Simulation summary

We ran r2SCAN+rVV10 on the ScAuSi(11$\bar{2}$0) surface in P$\bar{6}$m2, #187 (6.3 Å film) (remark: doubtful: it includes the strain energy of another functional's geometry) and found that its surface energy is 1.76 J/m2. We ran DFT-r2SCAN on a neutral Si-on-Ir antisite in LaIrSiP in P4/nmm (32-atom cell) and found that its mean outward shift of the defect site's first shell of neighbours is 0.031 Å and its largest shift of a host atom is 0.048 Å. When the Pt$_4$PdZn$_5$(110) surface in P4/mmm, #123 (6.0 Å film) is calculated with MACE-MPA-0 (machine-learned potential), the surface energy is 1.41 J/m2. We ran DFT-r2SCAN on a neutral vacancy on the Na sublattice (site 2 of 2) in monoclinic Na2ScCrSe4 in P2/m (32-atom cell) and found that its mean outward shift of the defect site's first shell of neighbours is -0.011 Å and its largest shift of a host atom is 0.104 Å. We ran r2SCAN+SOC on the VPd$_6$Cu$_5$(010) surface in Cmmm, #65 (17.5 Å film) and found that its density of states within about 0.2 eV of the Fermi level is 0.509 states/eV per atom. We ran r2SCAN+rVV10 on a neutral oxygen vacancy (VO) (site 2 of 7) in CaCrP$_2$O$_7$ in P$\bar{1}$, #2 (44-atom cell) (remark: not the ground state) and found that its net spin moment of the cell is 16 μB and its largest spin moment on one atom is 3.301 μB. We ran r2SCAN0 on gallium incorporated on the silicon sublattice (Ga$_\text{Si}$) in V$_2$Si$_2$O$_7$ in C2/m, #12 (1 in 6) and found that its calculated gap between filled and empty levels is 1.335 eV, its net spin moment of the cell is 11 μB and its largest spin moment on one atom is 1.671 μB. We ran DFT-r2SCAN on Ir$_2$CuZn$_3$ in P2/m, #10 and found that its elastic Debye temperature is 336.4 K. When KNa$_2$LaI$_6$ in R3, #146 is calculated with DFT-r2SCAN, the bulk modulus is 13 GPa. We ran DFT-HSE06 on gallium incorporated on the cobalt sublattice (GaCo) (next to 8 Fe and 4 Pt) in Fe$_6$Co$_3$Pt$_4$Ni$_3$ in Cmmm, #65 (1 in 6) (remark: doubtful: the cells may differ in a second way, such as a distortion that only some of them made, so their differences needn't come from the stated change) and found that its substitution energy is -0.31 eV. We ran DFT (LDA) on a neutral phosphorus vacancy (VP) (site 5 of 5) in In$_7$P$_5$Sb$_2$ in R3m, #160 (42-atom cell, from the pure elements) (remark: doubtful: it includes the strain energy of another functional's geometry) and found that its formation energy is 2.06 eV. We ran DFT-r2SCAN on a (110) thin film of YSc$_2$Cu (about 8 Å thick (on the ordered crystal's own axes)) and found that its density of states within about 0.2 eV of the Fermi level is 1.240 states/eV per atom. We ran PET-OMat-S (machine-learned potential) on La2Rh3Zn in P63/mmc and found that its formation energy is -0.65 eV/atom. When TaMo$_2$Se$_2$Te$_4$ in P3m1, #156 is calculated with r2SCAN+rVV10, the density of states within about 0.4 eV of the Fermi level is 0.457 states/eV per atom. We ran DFT-PBEsol on TaVFe in Imma, #74 and found that its density of states within about 0.4 eV of the Fermi level is 1.179 states/eV per atom, its shear modulus (Hill average) is 87.01 GPa, its Young's modulus (Hill average) is 233.7 GPa, its Poisson's ratio (Hill average) is 0.343, its longitudinal speed of sound in a polycrystal is 5.539 km/s and its transverse speed of sound in a polycrystal is 2.707 km/s. When the Nb$_5$Al$_3$(101) surface in I4/mcm, #140 (11.3 Å film) is calculated with r2SCAN+D3(BJ)-ATM, the work function is 4.09 eV. When the PtAu$_3$(110) surface in P4/mmm, #123 (4.1 Å film) is calculated with PET-OMat-S (machine-learned potential), the surface energy is 1.14 J/m2. When tungsten incorporated on the cadmium sublattice (WCd) in chalcopyrite CdSnAs$_2$ (1 in 8) is calculated with DFT-HSE06, the calculated gap between filled and empty levels is 0.000 eV. When the RbAuTe(11$\bar{2}$0) surface in P6$_3$/mmc, #194 (9.4 Å film) is calculated with MGGAC, the ionization energy is 4.74 eV. When a neutral Sc vacancy in ScCu6O8 in Fm-3m (60-atom cell, from the pure elements) is calculated with DFT-r2SCAN, the formation energy is 11.84 eV. We ran OFR2 on bromine incorporated on the nitrogen sublattice (BrN) in zinc blende GaN (1 in 16) (remark: doubtful: the moment doesn't fit the electron count, so bands are partly filled on this k-mesh) and found that its net spin moment of the cell is 0.518 μB and its largest spin moment on one atom is 0.022 μB. When mercury incorporated on the gallium sublattice (HgGa) in YPd$_8$Ga$_4$ in C2/m, #12 (1 in 8) is calculated with vdW-DF-C09, the density of states within about 0.4 eV of the Fermi level is 0.404 states/eV per atom. We ran MACE-MPA-0 (machine-learned potential) on MgGaAs in C2 (remark: doubtful) and found that its bulk modulus is 53 GPa. When the Hf$_2$Ni$_2$Sn(100) surface in P4$_2$/mnm, #136 (7.0 Å film) is calculated with DFT-HSE06 (remark: doubtful: it includes the strain energy of another functional's geometry), the surface energy is 2.02 J/m2.